DFT results

r2SCAN+D3(BJ) gives monoclinic GaInSb$_{2}$Se$_{2}$Te$_{4}$ in Pm (remark: doubtful: the cell and its end members may not have kept one structure) a mixing enthalpy with respect to R3m InSbSeTe$_{2}$ and R3m GaSbSeTe$_{2}$ of 21.89 meV atom⁻¹.